We ran r2SCAN on HSE06 geometries on Hf on La's site next to interstitial O in hexagonal La2O3 (space group P-3m1) (charge +2, spin 1/2, about C1 symmetry, nucleus: La with 8 O at 2.34 to 3.03 Å, 2.77 Å from the atom with the most spin) (remark: the isotropic part lacks core polarization) and found that its isotropic part of the ¹³⁹La hyperfine tensor is -15.8 MHz and its anisotropic ¹³⁹La hyperfine coupling constant b (A∥ = a + 2b) is -1.15 MHz.